Calculated properties

compound & system & method & remark & result \\
\hline
gaseous Ir(N2) & name: (dinitrogen)iridium & binary-encounter-Bethe (BEB) theory on Hartree-Fock orbitals with an ωB97M-V threshold & not checked against measurements; Hartree-Fock's electronic state may differ from DFT's & total EI cross section (10 eV) 0.300 Å²; total EI cross section (12 eV) 1.07 Å²; total EI cross section (15 eV) 2.38 Å²; total EI cross section (20 eV) 4.14 Å²; total EI cross section (30 eV) 6.65 Å²; total EI cross section (50 eV) 8.61 Å² \\
the reaction NH2* → NH* + H* on Si-terminated IrSi(011) (axes b < a < c) & - & harmonic transition-state theory on r2SCAN+rVV10//rev-vdW-DF2 & the same calculation in rev-vdW-DF2 missed its lab check on barriers & log10 k_fwd (s⁻¹) at 200 °C -3.7; log10 k_fwd (s⁻¹) at 300 °C -0.9; log10 k_fwd (s⁻¹) at 400 °C 1.0; log10 kb (s⁻¹ per site, unit coverages) at 300 °C 7.5 \\
amorphous InGaO_x (In/Ga = 1/5) & O atom (of a hydroxyl; neighbours Ga at 1.88 Å (which has 4 O), In at 2.14 Å (6 O); H at 0.973 Å; 0.97 Å from the defect) at interstitial H (charge +1; as a hydroxyl; nearest metals Ga at 2.4 Å, Ga at 2.6 Å, In at 2.7 Å, Ga at 2.9 Å and Ga at 3.6 Å) & LAK on r2SCAN geometries & such values missed their lab check; a learned potential made the glass; the sign means little, as η is near 1 & ¹⁷O QCC (C_Q) -6.14 MHz; ηQ 0.87 \\
c-Ge (Fd-3m) at a substitutional In doping level of 6.8×10²⁰ cm⁻³ (atomic fraction 1.56%) & neutral dopants in a periodic supercell, undoped r2SCAN lattice parameters, without SOC, CBM taken at L & LAK on r2SCAN geometries & not checked against measurements & impurity potential seen by holes 0.38 eV from EV at a crystal momentum transfer of 0.55 Å⁻¹ (rms matrix element × V_cell) 100 eV Å³ \\
molecule of H2 occupying an interstice of an amorphous InGaZnO4 network quenched at 270 kelvin per picosecond & mean over sites beside voids & HSE06 (relaxed in HSE06) + transition-state theory with r2SCAN prefactors & a learned potential made the glass; not checked against measurements & decimal logarithm of the lowest-barrier H2 hopping rate per second at 100 °C, charge 0 2.9; decimal logarithm of the lowest-barrier H2 hopping rate per second at 250 °C, charge 0 5.6; decimal logarithm of the lowest-barrier H2 hopping rate per second at 400 °C, charge 0 7.1 \\
amorphous In-Ga-Zn oxide (In:Ga:Zn = 10:1:1) & O atom (bonded to 4 In; 2.53 Å from the defect) at an O vacancy (charge 0; the missing O was bonded to 4 In; nearest metals In at 2.0 Å, In at 2.0 Å, In at 2.5 Å, In at 3.0 Å and Zn at 3.4 Å) & r2SCAN meta-GGA & not checked against measurements; a learned potential made the glass; it may ionize in a larger cell; with the core hole its sign may differ & ΔEB(O 1s, initial state) with respect to the pristine-film O average 0.30 eV; defect-induced initial-state shift in the O 1s binding energy of the same atom 0.12 eV \\
*C2H5 → *CH3CH + *H over Ni(111) & - & harmonic transition-state theory on RPBE//rev-vdW-DF2 & - & log10 k_fwd (s⁻¹) at 200 °C 9.1; log10 k_fwd (s⁻¹) at 300 °C 9.8; log10 k_fwd (s⁻¹) at 400 °C 10.3; log10 kb (s⁻¹ per site, unit coverages) at 300 °C 7.4 \\
reaction TiBr4(g) + SiHCl3(g) → Ti(SiCl3)Br3(g) + HBr(g) & - & r2SCAN-D4//ωB97X-D3(BJ) & not checked against measurements & enthalpic barrier at 298 K from infinitely separated reactants along the singlet reaction path 199.1 kJ mol⁻¹ \\
ZrOI2 → ZrOI + I (gas phase) & - & ωB97M-V//ωB97X-D3(BJ) & not checked against measurements & bond dissociation energy D_0 3.59 eV \\
Y-doped monoclinic ZrO2 (P21/c) with Y on 6.25% of cation sites and charge-compensating vacancies on 1.56% of O sites & epitaxially strained to the (111) plane of the polar phase at +2% biaxial strain, in its own lowest-energy orientation, single Zr30Y2O63 SQS & HSE06 on r2SCAN+rVV10 geometries & not checked against measurements & ΔE_HOMO relative to the polar Pca2_1 film, aligned at the anions -0.20 eV; anion-aligned conduction band edge, with the polar Pca21 film's conduction band edge as zero 0.03 eV \\
In-Ga-Zn oxide (amorphous, 2:2:1 metal atomic ratio) & Zn atom (bonded to 5 O at 1.93 to 2.30 Å), pristine structure from quench run 8 & HSE06 on r2SCAN geometries & such values missed their lab check; a learned potential made the glass & electric quadrupole interaction constant C_Q(⁶⁷Zn) -27.7 MHz \\
SiH3SiH2(ads) on O-precovered Mo(110) with an O areal density of 8.0 × 10^14 cm⁻² & supercell area of 1.12 nm² & rev-vdW-DF2 & the layer rearranges into a higher form than its reference, and a lower one may exist; an adsorbate has partly split & shortest adsorbate-to-substrate Si–Mo bond distance 2.52 Å; shortest adsorbate-to-substrate H–Mo bond distance 1.85 Å; maximum Si-H bond length within the adsorbate 1.71 Å; d(Si–Si) in the adsorbate 2.74 Å \\